DFT results

| compound | case | theory | remark | ΔE per added molecule (3.46 → 4.33 molecules/nm², ΔE < 0 favorable) [eV] |
|---|---|---|---|---|
| bare NiAl(110) | ordered monolayer of the phosphonic acid C18H39O3P (R-PO(OH)2 → RPO3H* + ½ H2, R = octadecyl) | optB88-vdW on rev-vdW-DF2 geometries | not checked against measurements; a small difference, which magnifies errors | -5.3 |